Computed values

Formula & Symmetry & System & Functional & Remark & Result \\
\hline
zinc blende GaN with Be on 4.17% of the cation sites and Sn on 4.17% of the cation sites & - & stress-free, one quasi-random Ga44Be2Sn2N48 cell & HSE06 on r2SCAN+rVV10 geometries & not checked against measurements & energy difference from the wurtzite phase, E − E$_{wurtzite}$ 26.2 meV per formula unit \\
amorphous phase of In-Ga-Zn-O with 1:4:1 cation stoichiometry & - & O atom (bonded to 1 In, 1 Ga and 1 Zn; 2.86 Å from the defect) at an O vacancy holding one H (charge +1; as H on metal; the missing O was bonded to 1 In and 2 Ga; nearest metals Ga at 2.0 Å, In at 2.1 Å, Ga at 2.2 Å, Ga at 3.1 Å and In at 3.6 Å) & HSE06 on r2SCAN geometries & such values missed their lab check; a learned potential made the glass & nuclear quadrupole coupling constant C_Q of ¹⁷O 5.21 MHz \\
OsSi & Pm-3m & free-standing 0.73 nm thick (100) film, 5 atomic layers, both faces Si-terminated, 300 K, current along [010], by projection on atomic spheres & DFT-r2SCAN & a lower magnetic state may have been missed; magnetic here, unlike the bulk, perhaps spuriously; functionals differ widely on its moments; another spin state competes & layer-resolved ballistic conductance fraction (layer 1 from the top, Si plane) 20.1 %; layer-resolved ballistic conductance fraction (layer 2 from the top, Os plane) 27.8 %; layer-resolved ballistic conductance fraction (layer 3 from the top, Si plane) 4.1 % \\
tetragonal PbTiO3 & P4mm & Bi on Ti's site, with the pure elements as reservoirs & DFT-HSE06 & a hybrid suits this metal reservoir poorly; not checked against measurements & defect formation enthalpy with the Fermi energy at midgap 7.61 eV; most stable charge state with the Fermi level at midgap -1 e; defect formation energy at the valence band maximum (q = +1) 7.28 eV; defect formation energy at the valence band maximum (q = -1) 9.17 eV \\
monoclinic HfO$_2$ & - & pair made of substitutional W on the Hf site and a Hf vacancy, total spin moment of 0 μB in the -2 charge state and 1 μB in the -3 charge state & HISS & the host also self-traps holes; such values missed their lab check & emission bandwidth at 0 K for hole capture by a center of charge -3 0.56 eV \\
borosilicate glass with four B to 15 Si (modelled as Si30B8O72) & - & reaction Si-O + H2 → Si-H + H-O of one molecule with one Si-O bond, at one 1.63 Å bond picked as typical, with the attacked Si bonded to 4 O, and the leaving O to 2 Si at an angle of 126° to the bond, with the molecule beside it, before it reacts & r2SCAN+rVV10 & the glass is a bond-switching model & Si(attacked)–O(leaving) distance 1.63 Å; interatomic distance from the attacked Si center to the attacking H of the reacting molecule 3.90 Å; attacking hydrogen–transferred hydrogen separation 0.74 Å; leaving O–transferred H separation 3.99 Å \\
the aqueous cleavage of the Sn-O bond of Sn(OH)3-OSn(OH)3 (a cluster model of SnO2) by water & - & 3 further explicit waters, in pure water, hydrolysis & ωB97M-V/SMD//B3LYP-D4 & this method missed its lab check; includes the metal's uptake of water; the metal may hold too few waters; forms with a further bridge, which can be much lower, were left out & ΔG of the reactant complex vs. separated reactants (25 °C) -96.1 kJ/mol; free energy change from the separate reactants to the Sn-O bond-breaking transition state at 25 °C -48.9 kJ/mol; ΔG of the product complex vs. separated reactants (25 °C) -58.5 kJ/mol \\
non-crystalline Nb$_2$O$_5$ & - & one Kr atom, lowest-energy interstitial site of one cell, centre 2.71 Å from the nearest pristine host atom, shortest contact with the host Kr···O 2.90 Å & r2SCAN on r2SCAN+rVV10 geometries & not checked against measurements; a learned potential made the glass & dissolution energy (referenced to the free gas, negative if favorable) 0.67 eV \\